{"formula": "KPZn", "sg": "#194", "xc": "Boltzmann equation in PBEsol", "average κL (PBEsol, 300 K) [W/mK]": 5.42}